First-principles data

- an extra Ir atom in amorphous Al2O3, charge 0, mean over cells: PBEsol on r2SCAN geometries (remark: not checked against measurements; a learned potential made the glass; a lower path may be missing) E_m for migration 10 Å away from the lowest-energy site 2.73 eV
- gaseous NiH2, name: nickel dihydride: PBE0-D3(BJ)//ωB97X-D3(BJ) (remark: a ground state's spin is unsure) ΔE(triplet → singlet) excluding zero-point energy 0.24 eV
- dissociation of an adsorbed C6 chain into CCCCC* and C* on the Al-terminated Al3Ti(110) surface, chain-C6: a chain of bare carbon atoms: optB88-vdW//rev-vdW-DF2 (remark: the same calculation in rev-vdW-DF2 missed its lab check; the barrier may be too low, as DFT didn't follow the whole path) reaction barrier measured from the adsorbed reactant 1.25 eV
- gaseous toluene, C atom (bonded to H and 2 C; the highest in binding energy of 3 such; one of 2 alike), isolated molecule: r2SCAN+rVV10 bonded C–H distance 1.08 Å, length of the C–C bond 1.39 Å
- α-alumina, C(O), charge state -1, 1 unpaired electron: DFT-PBEsol on-site force constant of C along the softest direction 12.4 eV/Å², C self-force constant in the principal direction of intermediate stiffness 25.9 eV/Å², on-site force constant of C along the stiffest direction 33.7 eV/Å²
- dissociative electron ionisation of an isolated MoH2Cl molecule giving neutral MoH2, Cl⁺ and 2 outgoing electrons: CCSD(T)//ωB97X-D3(BJ) (remark: not checked against measurements) thermochemical threshold E_th(0 K) 16.81 eV
- SiH3(ads) → SiH2(ads) + H(ads) on Si-terminated Mo3Si(110): r2SCAN+rVV10//rev-vdW-DF2 (remark: not checked against measurements) reaction energy with each species adsorbed separately 0.13 eV
- gaseous TiF, name: titanium monofluoride: ωB97X-D3(BJ) Hirshfeld atomic charge of Ti 0.32 e, Hirshfeld atomic charge of F -0.32 e, spin population (Hirshfeld) of the titanium atom 2.97, spin population (Hirshfeld) of the fluorine atom 0.03
- interstitial oxygen in amorphous indium gallium zinc oxide (In:Ga:Zn = 3:1:2), local structure when q = 0: peroxide unit, one O bound to Zn/In/In at 2.16/2.21/2.40 Å, the other to In/In at 2.12/2.25 Å: DFT-HSE06 (remark: a learned potential made the glass; not checked against measurements, and a related check on crystals missed; a single hole may be bound too weakly; one site in one model; includes a lasting rearrangement of the glass) (0/-) defect level below the bottom of the conduction band 0.49 eV, (-/2-) defect level below the bottom of the conduction band 1.27 eV, (0/-) defect level above the top of the valence band 1.74 eV, (-/2-) defect level above the top of the valence band 0.96 eV
- gas-phase dissociative electron attachment e⁻ + RuCp(SiH3)(CO)2 → RuCp(SiH3)(CO)⁻ (rearranged) + CO: B2GP-PLYP-D3(BJ)//ωB97X-D3(BJ) (remark: not checked against measurements) thermochemical threshold E_th(0 K) 0.83 eV
- gas-phase reaction MoI3 → MoI2 + I: a collision-limit estimate on ωB97M(2)//PBE0-D3(BJ) (remark: not checked against measurements) log10 of the upper-bound first-order rate constant (s⁻¹) in the high-pressure limit at 200 °C -11.4, log10 of the upper-bound first-order rate constant (s⁻¹) in the high-pressure limit at 300 °C -6.4, log10 of the upper-bound first-order rate constant (s⁻¹) in the high-pressure limit at 400 °C -2.9
- gaseous Fe(NO)2⁻, doublet, anion of: dinitrosyliron: ωB97X-D3(BJ) (remark: a species has a lower electronic state than the one used; the ion may have a lower form) zero point energy (ZPE) 0.325 eV, lowest vibrational frequency in the harmonic approximation 62 cm⁻¹, highest ν_harm 1731 cm⁻¹